| formula | symmetry | system | method | remark | result |
|---|---|---|---|---|---|
| nitrogen on the oxygen site with added hydrogen near the interface of a-Al2O3 on a-InGaZnO4 | - | d_int = 2.5 Å (in a-InGaZnO4, from interface #1) | HISS | one site in one model; a metastable level in HSE06; the passivant doesn't stay bonded at the defect; includes a wider rearrangement of the stack; an unsure charge correction; the same calculation in HSE06 missed its lab check | transition level above valence band of amorphous InGaZnO4 (+6/+5) 2.50 eV |
| amorphous In-Ga-Zn oxide (In:Ga:Zn = 1:4:1) | - | O atom (neighbours Ga at 1.86 Å (which has 5 O), Ga at 1.87 Å (5 O), Ga at 1.94 Å (5 O); 2.64 Å from the defect) at an O vacancy (charge 0; the missing O was bonded to 1 In, 1 Ga and 1 Zn; nearest metals In at 2.3 Å, Zn at 2.3 Å, Ga at 2.6 Å, Ga at 2.6 Å and Zn at 3.2 Å) | HSE06 on r2SCAN geometries | such values missed their lab check; a learned potential made the glass; it may ionize in a larger cell; includes a lasting rearrangement of the glass; the sign means little, as η is near 1 | quadrupole coupling C_Q of ¹⁷O -3.93 MHz; field-gradient asymmetry η 0.94 |
| pristine Co(0001) | - | Br atom (in BrSi; bonded to Si) of reacted SiBr4 (split into BrSi (on Co) and 3 × Br (on Co)), surface concentration Γ = 1.19 nm⁻² | PBEsol ΔSCF on r2SCAN+rVV10 geometries | its lab check passed, but had no case like this; other products may be lower | core-level Br 3d5/2 binding energy (from the Fermi level, calibrated to one measured line) 69.36 eV |
| NbSi2 | P6222 | K migration by the vacancy mechanism, on Si's site, paired with a vacancy of Si, rich limits set by the pure elements or spontaneous vacancies, ignoring other compounds | RPBE on r2SCAN geometries | the same calculation in r2SCAN missed its lab check; diffusion in real samples may be far faster | activation energy of diffusion with equilibrium vacancies (Nb-rich) 1.74 eV; activation energy of diffusion with equilibrium vacancies (Si-rich) 2.53 eV |